DFT results

[DFT (PBEsol)] Cu4Ni2Sn3Sb3 [R32], under biaxial strain of +3% in the (11-20) plane (remark: without LO-TO splitting): highest Γ-point phonon frequency = 216 cm-1
[HSE06+D3(BJ)] ZrPt2Se6 [P-3m1]: bulk modulus K = 60 GPa
[HISS] InGa3Sb4 [Cm]: theoretical band gap = 0.8 eV; vs measured: Ga0.75In0.25Sb (alloy, F-43m): band gap = 0.5 eV (polycrystal, 300 K, electrical and optical)
[r2SCAN meta-GGA] CsSbS2 [R3m]: directionally averaged hole effective mass (harmonic mean) = 1.566 mₑ
[r2SCAN meta-GGA] Pb2HgSn3Se6 [C2/m], -2% uniaxial strain along [010]: lattice constant a = 18.57 Å, unit-cell edge length b = 4.246 Å, lattice parameter c = 8.823 Å, crystallographic density D_x = 7.159 g cm⁻³, mean nearest-neighbour distance = 2.813 Å, minimum first-shell distance around Sn = 2.723 Å
[r2SCAN meta-GGA] TaRuAl [I4mm]: bulk resistivity × MFP, basal plane = 28.29 10⁻¹⁶ Ω m², c-axis resistivity–mean free path product = 19.11 10⁻¹⁶ Ω m²
[HSE06 hybrid DFT] CdPbS2 [R3m]: crystallographic density D_x = 5.315 g cm⁻³, mean nearest-neighbour distance = 2.641 Å, lattice constant a = 4.209 Å, lattice parameter c = 46.88 Å, average Pb-site bond length (4 nearest neighbors) = 2.858 Å
[PET-OMat-S (machine-learned potential)] Cd5HgS6 [P31m]: directionally averaged lattice thermal conductivity κ_L at 300 K = 3.533 W/m·K, lattice contribution to the thermal conductivity normal to the c axis at 300 K = 3.439 W/m·K, κ_L,c(300 K) = 3.721 W/m·K, isotropic average of the lattice thermal conductivity tensor at 300 K in the absence of isotopic disorder = 3.600 W/m·K
[DFT (PBEsol)] YVIr2Al [I-4m2]: near-Fermi-level density of states (DOS, window half-width ≈ 0.2 eV) = 1.115 states/eV per atom, G_H = 26.53 GPa, E_Hill = 75.64 GPa, second-order elastic constant C11 = 178.4 GPa, second-order elastic constant C12 = 160.4 GPa, second-order elastic constant C13 = 154.3 GPa
[DFT (PBEsol)] Mg2LaZn2 [I4/mmm], under biaxial strain of -1% in the (110) plane: lowest q = 0 optical phonon frequency ν_opt (minus sign if imaginary) = 94.48 cm-1
[r²SCAN+rVV10] Rb3Cd2Cl7 [I4/mmm]: atomic volume = 29 Å3/atom
[vdW-DF-C09] TiNbMo [Imma]: near-Fermi-level density of states (DOS, window half-width ≈ 0.2 eV) = 1.124 states/eV per atom
[HSE06 hybrid DFT] Zn5S2SeTe2 [R3m], uniaxial [1-100] strain of +1.5%, laterally clamped: mean nearest-neighbour distance = 2.462 Å, minimum first-shell distance around Te = 2.591 Å, d_max from Te to its first coordination shell = 2.667 Å
[MACE-MPA-0 (machine-learned potential)] TiAu3 [Pm-3m]: lowest q = 0 optical phonon frequency ν_opt (minus sign if imaginary) = 48.67 cm-1
[MACE-MPA-0 (machine-learned potential)] PdNiO2 [R-3m], under biaxial strain of -0.5% in the (0001) plane: energy relative to the unstrained structure = 0.293 meV atom⁻¹, average in-plane stress (σ_xx + σ_yy)/2 (tensile > 0) = -0.805 GPa
[PET-OMAD-S (machine-learned potential)] PtSi2 [Fm-3m]: G_H = 23.60 GPa, E_Hill = 67.28 GPa, second-order elastic constant C11 = 175.5 GPa, second-order elastic constant C12 = 137.3 GPa, second-order elastic constant C44 = 27.17 GPa, highest Γ-point phonon frequency of the simulation cell = 379.3 cm-1
[r²SCAN-L] Co2HfGa [P4/mmm], under biaxial strain of +1.5% in the (001) plane: atomic volume = 14 Å3/atom
[r²SCAN+D3(BJ)] Hf3S4Se2 [P3m1]: atomic volume = 23 Å3/atom
[r2SCAN meta-GGA] RuIr4 [R-3m]: lattice constant a = 2.707 Å, lattice parameter c = 33.26 Å, crystallographic density D_x = 20.54 g cm⁻³, mean nearest-neighbour distance = 2.693 Å
[DFT (PBEsol)] BeCdSn2SbAs3 [Cm]: polycrystalline shear wave velocity = 2.280 km s⁻¹, Θ_D (elastic) = 255.2 K
[DFT-LDA] ordered Sn0.4Si0.2Ge0.4 [R3m], 8 GPa: near-Fermi-level density of states (DOS, window half-width ≈ 0.2 eV) = 0.117 states/eV per atom
[HSE06 hybrid DFT] vacancy-ordered double perovskite Rb2HfCl6 [Fm-3m]: theoretical band gap = 5.6 eV
[revM11] ordered Si0.5Ge0.5 [Pmma], under biaxial strain of +1.5% in the (010) plane: theoretical E_g (direct) = 4.885 eV
[r2SCAN meta-GGA] Cd2HgSe2S [Cm]: directionally averaged hole effective mass (harmonic mean) = 0.192 mₑ, highest Γ-point phonon frequency of the simulation cell = 266.1 cm-1